Simulation summary

compound	symmetry	method	direction-averaged Drude plasma frequency [eV]	Drude plasma frequency for light polarized in the basal plane [eV]	Drude plasma energy ħω_p along the c axis [eV]	direction-averaged ρλ [10⁻¹⁶ Ω m²]	basal-plane resistivity scaling figure of merit (ρ0λ) [10⁻¹⁶ Ω m²]	out-of-plane (c-axis) ρλ product [10⁻¹⁶ Ω m²]
NbW4Mo	P3m1, trigonal	r2SCAN meta-GGA	7.253	7.272	7.215	8.876	8.994	8.648
Pd2AgSn	P4/mmm, tetragonal	DFT (PBEsol)	6.552	7.066	5.379	9.014	8.128	11.53